AlGdCaO4 (Aem2) by hybrid DFT (HSE06) → calculated electronic band gap 5.09 eV [measured: AlGdCaO4 (I4/mmm): band gap 4.5 eV (single crystal)]
Pd3Te4 (R-3m) by optB86b-vdW → calculated electronic band gap 0.00 eV [measured: Pd1.5Te2 (alloy): band gap 0 eV (a metal, no gap)]
Bi3LaTe6 (P21/m) by r2SCAN+rVV10 → calculated electronic band gap 0.90 eV
SrYAgS3 (C2/m) by hybrid DFT (HSE06) → calculated electronic band gap 1.74 eV
Fe2SiS4 (Pnma) by hybrid DFT (HSE06) → calculated electronic band gap 2.26 eV [measured: band gap 1.54 eV (direct)]
Ba2LaWO6 (P4/mnc) by hybrid DFT (HSE06) → calculated electronic band gap 0.57 eV
Mg3In2Se6 (P-3m1) by hybrid DFT (HSE06) → calculated electronic band gap 1.54 eV
AlScCO (R-3m) by DD-r2SCANH → calculated electronic band gap 1.33 eV
Ga2Pb2S5 (Pna21) by hybrid DFT (HSE06) → calculated electronic band gap 2.69 eV
BeAg2SiTe4 (I-4) by DD-r2SCANH with spin-orbit coupling → calculated electronic band gap 1.63 eV
thortveitite-type In2Ge2O7 (C2/m) by r2SCAN+rVV10 → calculated electronic band gap 2.77 eV [measured: band gap 4.43 eV]
Pb7TeBr12 (R-3) by hybrid DFT (HSE06) → calculated electronic band gap 2.99 eV
AgMgGaSe3 (Cm) by DD-RSH-CAM with spin-orbit coupling → calculated electronic band gap 1.85 eV
Ba4OF3 (R-3m) by DFT (r2SCAN) → calculated electronic band gap 0.00 eV
La6N5 (R-3m) by r2SCAN+rVV10 → calculated electronic band gap 0.00 eV
ZrGd2O5 (C2/c) by hybrid DFT (HSE06) → calculated electronic band gap 4.72 eV
OsHgO4 (P2/c) by hybrid DFT (HSE06) → calculated electronic band gap 1.07 eV
Pb2TeO5 (C2/c) by hybrid DFT (HSE06) → calculated electronic band gap 3.46 eV
Cu2SrO2 (I41/amd) by r2SCANh → calculated electronic band gap 2.91 eV [measured: band gap 3.3 eV (298 K)]
Ga3CrMg2 (Cmcm) by DFT (r2SCAN) → calculated electronic band gap 0.00 eV
Cd2Rb2Si2O7 (C2/c) by hybrid DFT (HSE06) → calculated electronic band gap 4.28 eV
CdAg2SiTe2Se2 (C2) by hybrid DFT (HSE06) → calculated electronic band gap 1.59 eV
BiCd4O10B3 (Cm) by hybrid DFT (HSE06) → calculated electronic band gap 3.51 eV
Zn2SbI (I-42d) by DFT (r2SCAN) → calculated electronic band gap 1.64 eV